Calculated properties

Within DFT-r2SCAN, Y6Si2TeS3 in C2/m is found to have a minimum yttrium–sulfur bond distance d_min of 2.75 Å, a minimum yttrium–silicon bond distance d_min of 2.80 Å and a minimum yttrium–tellurium bond distance d_min of 3.03 Å. Within DFT-r2SCAN, Mg3Rh4B2 in P2/m is found to have an absorption cross section per particle volume (C_abs/V) for a small sphere immersed in water, 400 to 700 nm of 19 μm²/μm³ and an absorption cross section per particle volume (C_abs/V) for a small sphere immersed in water, 700 to 1350 nm of 6.2 μm²/μm³. Within DFT-HSE06, K2CeBr2Cl4 in C2/m is found to have a theoretical band gap Eg of 3.04 eV. Nb5MoRu2 in I4/mmm was studied in DFT-r2SCAN, where its formation energy per atom equals -0.26 eV atom⁻¹. Within DFT-r2SCAN, the 119Sn Mössbauer effect in Sc4Co2Sn5 in P2/m is found to have an average isomer shift relative to CaSnO3 or SnO2 of 2.06 mm/s. La3PSe2 in C2/m was studied in r2SCAN+rVV10, where its ⟨V_Bader⟩(La) equals 23.0 Å³, its ⟨V_Bader⟩(P) equals 32.1 Å³ and its ⟨V_Bader⟩(Se) equals 33.2 Å³. K3V2MoO8 in P-3m1 was studied in r2SCAN+U, where its electron occupation of the 2p subshell per oxygen atom equals 4.9 and its band center ε_2p − E_VBM of occupied O states equals -3.52 eV. Within DFT-r2SCAN, ZnGa3ON3 in P1 is found to have a first-order pressure coefficient of the electronic gap of 26.0 meV/GPa, a theoretical dE_g/d ln V of -4.70 eV, a theoretical hydrostatic deformation potential of the lowest direct gap (dE/d ln V) of -4.70 eV and a bulk modulus B of 181 GPa. Ti5CoGa4 in P4/mmm was studied in DFT-r2SCAN, where its net magnetization equals 0.00 Bohr magnetons per atom. WRh3 in P63/mmc was studied in DFT-r2SCAN, where its average Bader charge of W equals 1.12 e and its average Bader charge of Rh equals -0.37 e. PtSb in P21/m was studied in DFT-r2SCAN, where its average Bader charge of Pt equals -0.73 e and its average Bader charge of Sb equals 0.73 e. HfCrCo in Imma was studied in DFT-r2SCAN, where its unscreened free-electron (Drude) plasma energy equals 3.44 eV, its unscreened plasma energy (minimum over polarisation directions) equals 3.30 eV, its energy of the lowest-lying plasmon equals 9.32 eV, its opaque-surface solar absorptance α_sol equals 41 %, its T_vis of a 10 nm film equals 16 % and its hyperbolic spectral bandwidth Δ(ħω) equals 0.00 eV.